| compound | space group | functional | result |
|---|---|---|---|
| MgCd2Zn2Te5 | Imm2 | SevenNet-l3i5 (machine-learned potential) | Hill shear modulus 14.56 GPa; E_VRH 38.70 GPa; Poisson's ratio (Hill) 0.329; vL (polycrystal) 3.350 km s⁻¹; shear sound speed (polycrystalline) 1.691 km s⁻¹; Debye characteristic temperature from elastic data 175.6 K |
| cadmium copper sulfide (CdCuS2) | P3m1 | PBE | D(E) averaged from about 0.2 eV below to about 0.2 eV above EF 0.544 states/eV per atom; average Fermi velocity 3.572 10⁵ m/s |